Computed values

formula	symmetry	case	method	remark	substitutional energy [eV]
Ga3Al3P4As2	Cm	substitutional Zn on the Ga site (site 3 of 3), substituted fraction x = 1/9	PET-MAD-S 1.6+D3(BJ) (machine-learned potential)	-	0.66
Sr2Mn2O5	Pbam	substitutional Pb on the Mn site, substituted fraction x = 1/8	DFT (PBEsol)	not the ground state	2.58
Sr2ZrGeO6	Fm-3m	substitutional Sb on the Ge site, substituted fraction x = 1/4	DFT (LDA)	doubtful: it includes the strain energy of another functional's geometry	4.18
Y3Sc5N8	C2/m	substitutional C on the N site (site 1 of 4), substituted fraction x = 1/16	PET-OMat-S (machine-learned potential)	-	3.80
wurtzite MgTe	P63mc	P substituting for Mg, 1 in 24	DFT (r2SCAN)	-	4.35
HfAt4	P-1	substitutional Zr on the Hf site, substituted fraction x = 1/6	OFR2	doubtful: it includes the strain energy of another functional's geometry	-0.23
TaW2Mo3	P4/mmm	substitutional Sn on the Ta site, substituted fraction x = 1/4	r2SCAN+SOC	doubtful: it includes the strain energy of another functional's geometry	1.32
NaAgF2	R-3m	substitutional Hg on the Na site, substituted fraction x = 1/7	r2SCAN+D4	-	4.79
Cd2Hg4ZnTe7	Cm	substitutional Bi on the Te site (site 4 of 7), substituted fraction x = 1/21	DFT (LDA)	doubtful: it includes the strain energy of another functional's geometry	1.71
NbMo5PtAg	Pmm2	Au substituting for Ag, 1 in 4	DFT (PBEsol)	-	-0.95
disodium tungstate (Na2WO4)	I4_1/amd	substitutional Ta on the W site, substituted fraction x = 1/4	DFT (r2SCAN)	doubtful: two programs disagree under PBEsol	1.03
NaFeH3	P63/mmc	Cr substituting for Fe, 1 in 6	MS-B86bl	doubtful: it includes the strain energy of another functional's geometry	-1.06
BaScB2O6	R-3	substitutional C on the B site, substituted fraction x = 1/8	hybrid DFT (HSE06)	-	-0.19
V3GaC2	P6_3/mmc	substitutional Ge on the Ga site, substituted fraction x = 1/8	DFT (PBEsol)	-	0.14
Y2IrRh3Ge4	C222	substitutional In on the Ge site (next to 1 Ge and 4 Rh), substituted fraction x = 1/12	TM	doubtful: it includes the strain energy of another functional's geometry	1.49
zinc-blende SiGe	F-43m	Rh substituting for Si, 1 in 16	MACE-MPA-0 (machine-learned potential)	-	0.74